r²SCAN predicts that rhombohedral PdCu$_3$Cs$_2$F$_{12}$ (R$\bar{3}$m, #166) has an effective density of states in the valence band at room temperature of 3e+20 per cm³, a VB1–VB2 splitting in the spin channel of the VBM of 0.01 eV and a depth of the opposite-spin valence-band top below the VBM of 0.03 eV. r²SCAN gives Ca2CuIrN2 (Pmmm) a shear modulus G of 56.1 GPa, an E-modulus of 145 GPa, a lateral contraction ratio ν of 0.29, a ρ of 6.32 g/cm³, a B of 99.6 GPa and an A$_U$ of 3.1. r²SCAN gives hexagonal YBaSi$_4$N$_7$ (P6$_3$mc, #186) a B of 182 GPa. r²SCAN gives rhombohedral BaZnC$_2$O$_6$ (R$\bar{3}$, #148) a theoretical change in the smallest direct energy gap per unit volumetric strain of 2.54 eV and a B of 70.2 GPa. r²SCAN predicts that monoclinic ScAuCaSe$_3$ (P2$_1$/m, #11) has a Drude plasma energy ħΩ_p of 0.38 eV, an RMS Fermi velocity of 2.29 ×10⁵ m/s, a product of resistivity and mean free path of 863 ×10⁻¹⁶ Ω m², a min. plasma freq. of 0.17 eV, a maximum plasma frequency of 0.50 eV and a resistivity–mean free path product along the best axis of 481 ×10⁻¹⁶ Ω m². r²SCAN gives Ti6Pd5Sn (Cmmm) a number of electrons in occupied 3d states per Ti atom of 2.9, a mean energy of the filled titanium 3d states measured from the Fermi level of -1.70 eV, a number of electrons in occupied 4d states per Pd atom of 9.2, a mean energy of the filled palladium 4d states measured from the Fermi level of -3.73 eV, a number of electrons in occupied 5s states per Sn atom of 1.4 and a mean energy of the filled tin 5s states measured from the Fermi level of -8.32 eV. r²SCAN gives hexagonal Bi$_2$PtTi$_6$ (P$\bar{6}$2m, #189) a cell volume per atom of 19 Å^3/atom. r2SCAN+rVV10 predicts that orthorhombic Tl$_4$AtBr$_3$ (Cmmm, #65) has an energy separation between the two highest valence bands of 0.09 eV. r2SCAN+rVV10 predicts that rhombohedral Bi$_3$La$_8$SbTe$_4$ (R$\bar{3}$m, #166) has a width of the energy range where the principal components of Re ε differ in sign of 0.00 eV and a mean imaginary part of the interband dielectric function from 800 to 2500 nm of 0.78. r2SCAN + SOC predicts that RhF3 (Fd-3m) has a valence-band spin splitting Δ$_v$ of 0.00 meV, a spin-splitting parameter α of the valence band of 0.00 eV Å, a magnitude of the conduction-band spin splitting of 0.00 meV and a CB spin-splitting coefficient α of 0.00 eV Å. r²SCAN gives monoclinic KCON$_5$ (P2$_1$/c, #14) a number of electrons in occupied 3p states per K atom of 6.0, a normalized first moment of the occupied K 3p projected density of states about the VBM of -11.98 eV, a number of electrons in occupied 2p states per C atom of 2.0, a normalized first moment of the occupied C 2p projected density of states about the VBM of -5.73 eV, a number of electrons in occupied 2p states per O atom of 4.6 and a normalized first moment of the occupied O 2p projected density of states about the VBM of -2.94 eV. r²SCAN gives orthorhombic Ni$_5$YSb$_3$ (Cmcm, #63) an Y 4d partial density of states at the Fermi level per eV per Y atom of 0.55, a Ni 3d partial density of states at the Fermi level per eV per Ni atom of 0.60, a Sb 5s partial density of states at the Fermi level per eV per Sb atom of 0.044 and a Sb 5p partial density of states at the Fermi level per eV per Sb atom of 0.36. r²SCAN predicts that Lu5Pd2In4 (Pbam) has an average net Bader charge per Lu atom of 1.47 e, an average net Bader charge per Pd atom of -1.65 e and an average net Bader charge per In atom of -1.01 e. r²SCAN gives BaLa2MgCo (P4/mmm) a number of electrons in occupied 3d states per Co atom of 8.0 and a mean energy of the filled cobalt 3d states measured from the Fermi level of -1.71 eV. r²SCAN gives cubic GaRhRuGe (F$\bar{4}$3m, #216) (remark: metallic, and in good metals electrons carry most of the heat) an electronic thermal conductivity LσT at room temperature (Wiedemann–Franz) of 37 W/mK, a B/G ratio of 3.13, a longitudinal wave velocity of 5.43 km/s, a sound velocity v$_T$ (shear mode) of 2.57 km/s, a mean acoustic wave velocity of 2.89 km/s, a Debye temperature of 361 K and a minimum lattice thermal conductivity of 1.0 W/mK. r²SCAN gives orthorhombic In$_2$ZnIr$_2$NiZr$_3$ (Amm2, #38) a second-order elastic constant C$_{11}$ of 160 GPa, a second-order elastic constant C$_{12}$ of 128 GPa, a second-order elastic constant C$_{13}$ of 136 GPa, a second-order elastic constant C$_{22}$ of 242 GPa, a second-order elastic constant C$_{23}$ of 105 GPa and a second-order elastic constant C$_{33}$ of 240 GPa. r²SCAN gives hexagonal In$_2$PdMg$_3$La$_3$ (P$\bar{6}$2m, #189) a cell volume per atom of 27 Å^3/atom. r2SCAN + SOC predicts that CsRbSr2As2 (P4mm) has a valence-band spin splitting Δ$_v$ of 0.00 meV and a magnitude of the conduction-band spin splitting of 0.00 meV. r2SCAN+U predicts that cubic SnMnF$_6$ (Fm$\bar{3}$m, #225) has a V$_{zz}$(Mn) of 0.038 ×10²¹ V/m², an EFG asymmetry (Mn) of 0.00, a modulus of the manganese nuclear quadrupole coupling e²Qq/h of 0.301 MHz, a highest nuclear quadrupole resonance frequency of manganese of 0.090 MHz, a V$_{zz}$(Sn) of 0.019 ×10²¹ V/m² and an EFG asymmetry (Sn) of 0.00. r²SCAN gives tetragonal AgCo$_4$Ti$_5$ (P4/mmm, #123) a magnetic polarization J of 0.39 T and a spin polarization ratio at the Fermi level of 62 %. r²SCAN gives monoclinic Rh$_3$Ca$_2$As$_2$ (C2/m, #12) a Rh–As nearest-neighbor distance of 2.43 Å and a Ca–As nearest-neighbor distance of 2.94 Å. r2SCAN+rVV10 gives HfSnTe3 (Pnma) an electron effective mass m$_n$* (density of states) of 2.3 m₀, a conduction band effective density of states N$_c$ at room temperature of 8.8e+19 per cm³, a spacing of the two lowest CBs of 0.00 eV, a hole effective mass m$_h$* of 0.98 m₀, a DOS effective mass m*$_{DOS}$ (holes) of 1.4 m₀ and an effective density of states in the valence band at room temperature of 4.4e+19 per cm³. r2SCAN+rVV10 predicts that monoclinic TiCrTe$_4$ (P2/m, #10) has a Cr spin moment magnitude (with SOC) of 2.99 μ_B. r²SCAN predicts that Zr3Ir2PdIn2Al (Amm2) has a Zr 4d partial density of states at the Fermi level per eV per Zr atom of 0.34, an Ir 5d partial density of states at the Fermi level per eV per Ir atom of 0.40, a Pd 4d partial density of states at the Fermi level per eV per Pd atom of 0.099, an In 5s partial density of states at the Fermi level per eV per In atom of 0.014, an In 5p partial density of states at the Fermi level per eV per In atom of 0.26 and an Al 3p partial density of states at the Fermi level per eV per Al atom of 0.19. r²SCAN gives cubic InAuAgSc (F$\bar{4}$3m, #216) a Sc 3d partial density of states at the Fermi level per eV per Sc atom of 0.82, an Ag 4d partial density of states at the Fermi level per eV per Ag atom of 0.050, an Au 5d partial density of states at the Fermi level per eV per Au atom of 0.072, an In 5s partial density of states at the Fermi level per eV per In atom of 0.025 and an In 5p partial density of states at the Fermi level per eV per In atom of 0.32. r²SCAN gives tetragonal Al$_4$TiSc$_3$ (P4/mmm, #123) a DOS at the Fermi level of 0.34 per eV per atom. r²SCAN predicts that tetragonal InPdZr$_2$ (P4/mmm, #123) has a L* (CIELAB colour) of 75, an a* of 1, a color parameter b* of 4 and a CIE 1976 a,b chroma of 4. r2SCAN+rVV10 predicts that monoclinic SbPF$_6$ (Pm, #6) has a second-order elastic constant C$_{46}$ of 3.5 GPa. r²SCAN predicts that orthorhombic In$_3$Nb$_{13}$ (Amm2, #38) has a cell volume per atom of 19 Å^3/atom. r²SCAN predicts that tetragonal Fe$_5$Mn$_2$SiB$_2$ (P4/mbm, #127) has a resistivity × MFP, worst axis of 38.4 ×10⁻¹⁶ Ω m² and a current spin polarization of -14 %. r2SCAN shifted to the HSE06 gap predicts that trigonal UScBiO$_6$ (P$\bar{3}$1c, #163) has a refractive index at 589 nm (E ⊥ c) of 2.34 and a refractive index along the c axis at 589 nm of 2.24. r2SCAN+rVV10 gives C18H16MnN5O4 (P-1) an average spin moment per Mn atom including induced moments of 4 μ_B.